First-principles data

Q: What does binary-encounter-Bethe (BEB) theory on Hartree-Fock orbitals with an ωB97M-V threshold give for gaseous In(NH2)3 (name: triamidoindium) (remark: not checked against measurements)?
A: The total electron-impact ionization cross section Q_ion(10 eV) is 0.242 Å², the total electron-impact ionization cross section Q_ion(12 eV) is 0.896 Å², the total electron-impact ionization cross section Q_ion(15 eV) is 2.17 Å², the total electron-impact ionization cross section Q_ion(20 eV) is 4.52 Å², the total electron-impact ionization cross section Q_ion(30 eV) is 7.86 Å² and the total electron-impact ionization cross section Q_ion(50 eV) is 11.1 Å².

Q: What does binary-encounter-Bethe (BEB) theory on Hartree-Fock orbitals with an ωB97M-V threshold give for gaseous Ta(NEt)I3 (name: (ethylimido)triiodotantalum) (remark: not checked against measurements; Hartree-Fock's electronic state may differ from DFT's)?
A: The total electron-impact ionization cross section Q_ion(10 eV) is 0.361 Å², the total electron-impact ionization cross section Q_ion(12 eV) is 2.04 Å², the total electron-impact ionization cross section Q_ion(15 eV) is 6.38 Å², the total electron-impact ionization cross section Q_ion(20 eV) is 12.9 Å², the total electron-impact ionization cross section Q_ion(30 eV) is 20.6 Å² and the total electron-impact ionization cross section Q_ion(50 eV) is 25.7 Å².